* thallium tellurite (space group P2₁/c, #14): DD-r²SCANH with spin-orbit coupling calculated energy band gap 3.6 eV
* Heusler Ni2MnSn (space group Fm-3m): r²SCAN calculated energy band gap 0.0 eV
* Ca₈Mg₈As₇O₃₂SeF₈ (space group C2, #5): r²SCANh calculated energy band gap 2.4 eV
* Be₈GeSi₇As₄P₁₂ (space group P1, #1): HSE06 calculated energy band gap 1.6 eV
* inverse spinel zinc orthostannate (space group Imma, #74): DD-RSH-CAM with spin-orbit coupling calculated energy band gap 4.3 eV
* BaZn2O3 (space group Cmc21): HSE06 calculated energy band gap 3.6 eV
* Mg2ZnS3 (space group Cmc21): G0W0 with spin-orbit coupling calculated energy band gap 4.9 eV
* Bi₂Sr₃Se₆ (space group R3̄m, #166): HSE06 calculated energy band gap 1.2 eV